Q: What does r2SCAN+rVV10 give for IScSe (Pmmn, no. 59)?
A: The ρ is 4.51 g/cm³, the formation energy ΔE_cp relative to the most competing phases is -3 meV/atom and the energy of cohesion is 4.53 eV/atom.